{"compound": "LaNiSn3", "space_group": "#107", "method": "DFT-r2SCAN", "mean Bader charge (La) [e]": 1.46, "mean Bader charge (Ni) [e]": -0.58, "mean Bader charge (Sn) [e]": -0.30}
{"compound": "CoRh3As4", "space_group": "#6", "method": "DFT-r2SCAN", "mean Bader charge (Co) [e]": 0.30, "mean Bader charge (Rh) [e]": -0.11, "mean Bader charge (As) [e]": 0.01}
{"compound": "CsLiBi2Se4", "space_group": "#63", "method": "r2SCAN+rVV10", "mean Bader charge (Cs) [e]": 0.78, "mean Bader charge (Li) [e]": 0.87, "mean Bader charge (Bi) [e]": 1.18, "mean Bader charge (Se) [e]": -1.00}
{"compound": "VCoPt2", "space_group": "#123", "method": "DFT-r2SCAN", "mean Bader charge (V) [e]": 1.30, "mean Bader charge (Co) [e]": 0.32, "mean Bader charge (Pt) [e]": -0.81}
{"compound": "Cr3NiPt12", "space_group": "#123", "method": "DFT-r2SCAN", "mean Bader charge (Cr) [e]": 1.19, "mean Bader charge (Ni) [e]": 0.53, "mean Bader charge (Pt) [e]": -0.34}
{"compound": "Ta2RuPdSn2", "space_group": "I-42d", "method": "DFT-r2SCAN", "mean Bader charge (Ta) [e]": 1.31, "mean Bader charge (Ru) [e]": -1.40, "mean Bader charge (Pd) [e]": -1.43, "mean Bader charge (Sn) [e]": 0.10}
{"compound": "barium diuranate (BaU2O7)", "space_group": "#141", "method": "DFT-r2SCAN", "mean Bader charge (Ba) [e]": 1.73, "mean Bader charge (U) [e]": 2.97, "mean Bader charge (O) [e]": -1.10}
{"compound": "BaNiRuAs2", "space_group": "#119", "method": "DFT-r2SCAN", "mean Bader charge (Ba) [e]": 1.29, "mean Bader charge (Ni) [e]": 0.08, "mean Bader charge (Ru) [e]": -0.14, "mean Bader charge (As) [e]": -0.62}
{"compound": "C10H9IO2S", "space_group": "P-1", "method": "r2SCAN+rVV10", "mean Bader charge (C) [e]": 0.03, "mean Bader charge (H) [e]": 0.07, "mean Bader charge (O) [e]": -1.25, "mean Bader charge (S) [e]": 1.38, "mean Bader charge (I) [e]": 0.15}
{"compound": "Ba3Ag2Ge3", "space_group": "#63", "method": "DFT-r2SCAN", "mean Bader charge (Ba) [e]": 1.25, "mean Bader charge (Ag) [e]": -0.50, "mean Bader charge (Ge) [e]": -0.91}
{"compound": "LiTlScBr5", "space_group": "C2/c", "method": "r2SCAN+rVV10", "mean Bader charge (Li) [e]": 0.90, "mean Bader charge (Tl) [e]": 0.73, "mean Bader charge (Sc) [e]": 1.93, "mean Bader charge (Br) [e]": -0.71}
{"compound": "Ca3P2F", "space_group": "#15", "method": "DFT-r2SCAN", "mean Bader charge (Ca) [e]": 1.47, "mean Bader charge (P) [e]": -1.76, "mean Bader charge (F) [e]": -0.88}
{"compound": "Na4La3BiS8", "space_group": "#166", "method": "r2SCAN+rVV10", "mean Bader charge (Na) [e]": 0.86, "mean Bader charge (La) [e]": 1.90, "mean Bader charge (Bi) [e]": 1.38, "mean Bader charge (S) [e]": -1.32}
{"compound": "HfGa2Al", "space_group": "#119", "method": "DFT-r2SCAN", "mean Bader charge (Hf) [e]": 1.17, "mean Bader charge (Ga) [e]": -0.82, "mean Bader charge (Al) [e]": 0.46}
{"compound": "Zn13Al3", "space_group": "#38", "method": "DFT-r2SCAN", "mean Bader charge (Zn) [e]": -0.13, "mean Bader charge (Al) [e]": 0.55}
{"compound": "Fe2TiTe3", "space_group": "#11", "method": "r2SCAN+rVV10", "mean Bader charge (Fe) [e]": 0.30, "mean Bader charge (Ti) [e]": 1.36, "mean Bader charge (Te) [e]": -0.65}
{"compound": "Ba2SrPt4Sb3", "space_group": "#115", "method": "r2SCAN+rVV10", "mean Bader charge (Ba) [e]": 1.30, "mean Bader charge (Sr) [e]": 1.29, "mean Bader charge (Pt) [e]": -1.06, "mean Bader charge (Sb) [e]": 0.12}
{"compound": "PbBiS2F", "space_group": "#129", "method": "r2SCAN+rVV10", "mean Bader charge (Pb) [e]": 1.41, "mean Bader charge (Bi) [e]": 1.31, "mean Bader charge (S) [e]": -0.96, "mean Bader charge (F) [e]": -0.80}
{"compound": "K2GeO2", "space_group": "#2", "method": "DFT-r2SCAN", "mean Bader charge (K) [e]": 0.82, "mean Bader charge (Ge) [e]": 1.12, "mean Bader charge (O) [e]": -1.38}
{"compound": "LiPbF3", "space_group": "R3c", "method": "DFT-r2SCAN", "mean Bader charge (Li) [e]": 0.91, "mean Bader charge (Pb) [e]": 1.60, "mean Bader charge (F) [e]": -0.84}
{"compound": "C9H6O8Pb2", "space_group": "#2", "method": "r2SCAN+rVV10", "mean Bader charge (Pb) [e]": 1.47, "mean Bader charge (H) [e]": 0.37, "mean Bader charge (C) [e]": 0.55, "mean Bader charge (O) [e]": -1.26}
{"compound": "kozyrevskite (Cu4O(AsO4)2)", "method": "r2SCAN+U", "mean Bader charge (Cu) [e]": 1.28, "mean Bader charge (As) [e]": 2.85, "mean Bader charge (O) [e]": -1.20}
{"compound": "TiGeO4", "space_group": "#14", "method": "DFT-r2SCAN", "mean Bader charge (Ti) [e]": 2.40, "mean Bader charge (Ge) [e]": 2.58, "mean Bader charge (O) [e]": -1.25}
{"compound": "Fe3Si", "space_group": "P63/mmc", "method": "DFT-r2SCAN", "mean Bader charge (Fe) [e]": 0.11, "mean Bader charge (Si) [e]": -0.33}